DFT results

## Ba<sub>3</sub>Tb<sub>8</sub>HgPd<sub>4</sub>O<sub>20</sub> in I4/m
r²SCAN results
mean atomic volume: 13.9 Å³ per atom

## ThOs in Cmcm
r2SCAN+rVV10 results
total magnetic moment per atom: 0.00 μB/atom

## CaBeGe in P4/nmm
HSE06 results
calculated electronic band gap: 0.00 eV

## Cs<sub>4</sub>Li<sub>3</sub>F<sub>7</sub> in P321
r²SCAN results
calculated minimum vertical gap between the valence and conduction bands: 5.57 eV

## NaF in Pm-3m
r²SCAN results
mass density: 3.20 g/cc
E<sub>hull</sub> (compound itself excluded from the hull): 143 meV/atom
E<sub>coh</sub> per atom: 3.79 eV atom⁻¹
measured: NaF (Fm-3m): cohesive energy = 3.94 eV per atom (heats of formation); NaF (NaCl structure, Fm-3m): density = 2.802 g/cm³

## demicheleite-(Cl) (BiSCl), (100)-oriented surface
r2SCAN+rVV10 results
E<sub>vac</sub> − E<sub>VBM</sub>: 7.23 eV

## Li<sub>2</sub>MgO<sub>2</sub> in P-3m1
r²SCAN results
mass density: 2.77 g/cc
E<sub>hull</sub> (compound itself excluded from the hull): 29 meV/atom
E<sub>coh</sub> per atom: 4.46 eV atom⁻¹

## Sr<sub>5</sub>La<sub>7</sub>Cu<sub>12</sub>O<sub>36</sub> in C2, compare: mixture
PBEsol against the same mixture results
energy above the competing phase assemblage at the GGA-PBEsol level: 36 meV/atom